Calculations on P4/mbm Hf3Si2(111) on F-43m YPtSb(110) with r²SCAN+rVV10 yield a minimum distance across the interface d_min of 2.42 Å and an interface dipole of 0.280 eV.
Calculations on a NiSi(111)/InGaP₂(100) [zincblende (110)] junction, lattice match 2 with r²SCAN+rVV10 yield a minimum distance across the interface d_min of 2.15 Å and an interface dipole of -0.115 eV.